Computed values

formula	symmetry	case	theory	net spin moment [μB/atom]
Nb4ZrFe5	P4/mmm	at 6 GPa	HSE06	0.6